Calculations on MoCl3 (No. 163) with r2SCAN+U+rVV10 yield a mean Mo Bader volume of 13.9 Å^3 and a mean Cl Bader volume of 27.7 Å^3.
With r2SCAN, we obtain for V2Nb3Si3 (No. 193) an interband imaginary permittivity ε″ at 3 eV of 18 and an interband imaginary permittivity ε″ at 5 eV of 8.7.
With r2SCAN, we obtain for Rh9FeTa2 (No. 123) a mean Bader effective charge QB of Ta of 1.61 e, a mean Bader effective charge QB of Fe of 0.77 e and a mean Bader effective charge QB of Rh of -0.44 e.
Calculations on Sn3Co2Sc3 (No. 63) with r2SCAN yield a mean atomic volume of 19.5 Å³ per atom.
With r2SCAN, we obtain for BiPd4SrAs2 (No. 123) an intraband plasma frequency of 4.47 eV, a root-mean-square Fermi velocity of 6.05 ×10⁵ m/s, a ρ0λ product of 15.4 ×10⁻¹⁶ Ω m², a lowest free-carrier plasma energy of 3.93 eV, a maximum plasma frequency of 4.72 eV and a resistivity scaling figure of merit ρλ for the best axis of 13.9 ×10⁻¹⁶ Ω m².
Calculations on ReCuCl6 (No. 12) with r2SCAN+rVV10 yield a number of 3d electrons per copper atom in filled states of 9.4, a centroid of the occupied Cu 3d PDOS (EF = 0) of -2.55 eV, a number of 5d electrons per rhenium atom in filled states of 5.0, a centroid of the occupied Re 5d PDOS (EF = 0) of -3.53 eV, a number of 3p electrons per chlorine atom in filled states of 5.3 and a centroid of the occupied Cl 3p PDOS (EF = 0) of -3.32 eV.
With r2SCAN, we obtain for Ir2RhLa6N (No. 146) a wavelength at the reflectance minimum of 650 nm and a R at the reflectance dip of 41 %.
Calculations on C13H20BrNO2 (P-1) with r2SCAN+rVV10 yield an effective mass mn* for electrons 15° away from [110] of 4.0 m_0 and an effective mass mn* for electrons 11° away from [1−10] of 5.8 m_0.